{"compound": "Sn2TaZrS4Se4", "space_group": "C2/m, #12", "method": "r2SCAN+rVV10", "mean distance from Zr to its 6 nearest neighbours [Å]": 2.681, "mean distance from Ta to its 6 nearest neighbours [Å]": 2.609}
{"compound": "SZO (SrZrO3)", "space_group": "C2/m, #12", "method": "r²SCAN", "mean distance from Zr to its 6 nearest neighbours [Å]": 2.131}